[r2SCAN+rVV10] ThPuTe6 (Amm2): distance between nearest tellurium atoms = 3.13 angstrom, first-neighbor distance r(Th–Te) = 3.25 angstrom, first-neighbor distance r(Pu–Te) = 3.27 angstrom
[r2SCAN+U] CeLiCsCl₅ (C2/c): first-neighbor distance r(Li–Cl) = 2.41 angstrom, first-neighbor distance r(Ce–Cl) = 2.76 angstrom, first-neighbor distance r(Cs–Cl) = 3.38 angstrom
[DFT (r2SCAN)] K2NaNbO4 (I-4): first-neighbor distance r(Nb–O) = 1.86 angstrom, first-neighbor distance r(Na–O) = 2.27 angstrom, first-neighbor distance r(K–O) = 2.59 angstrom
[r2SCAN+rVV10] ZrCaCl₆ (C2/m): first-neighbor distance r(Zr–Cl) = 2.46 angstrom, first-neighbor distance r(Ca–Cl) = 2.72 angstrom
[r2SCAN+U+rVV10] GaMnBrCl₄ (C2/m): first-neighbor distance r(Ga–Cl) = 2.12 angstrom, first-neighbor distance r(Mn–Cl) = 2.47 angstrom, first-neighbor distance r(Mn–Br) = 2.51 angstrom
[r2SCAN+rVV10] GaY₄Te₃ (Cmmm): first-neighbor distance r(Y–Ga) = 2.86 angstrom, first-neighbor distance r(Y–Te) = 3.06 angstrom
[DFT (r2SCAN)] Ti₄CSb₂ (Pbam): first-neighbor distance r(Ti–C) = 2.05 angstrom, first-neighbor distance r(Ti–Sb) = 2.74 angstrom
[DFT (r2SCAN)] Al₄ZnFe₃ (P4/mmm): first-neighbor distance r(Fe–Al) = 2.61 angstrom, first-neighbor distance r(Fe–Zn) = 2.65 angstrom
[r2SCAN+rVV10] RhAc₂ (R3̄m): first-neighbor distance r(Ac–Rh) = 2.96 angstrom
[DFT (r2SCAN)] Hf4Rh3Cu (I4/mmm): first-neighbor distance r(Hf–Rh) = 2.78 angstrom, first-neighbor distance r(Hf–Cu) = 2.81 angstrom
[DFT (r2SCAN)] Ir₃Ru₂Y₂B₄ (Fmmm): first-neighbor distance r(Ir–B) = 2.12 angstrom, first-neighbor distance r(Ru–B) = 2.21 angstrom, first-neighbor distance r(Y–Ir) = 3.05 angstrom
[DFT (r2SCAN)] Pt₄Rh₅V₄ (I4/m): first-neighbor distance r(V–Pt) = 2.62 angstrom, first-neighbor distance r(V–Rh) = 2.62 angstrom